Simulation summary

With DFT (r2SCAN), we obtain for Sn2PbSi (R3m) (-1% [0001] uniaxial strain) an average transverse strain of 0.206 %.
Calculations on MoCrC2 (P6_3/mmc) (ε_biax = -1% in the (0001) plane) with DFT-PBEsol yield a lattice parameter a of 2.766 Å, a c-axis length of 10.92 Å, a ρ_calc of 7.894 g/cm^3, an average distance from each atom to its closest neighbor of 2.065 Å, a min. Cr–1NN distance of 2.028 Å and a longest center-to-vertex distance in the Cr coordination polyhedron of 2.028 Å.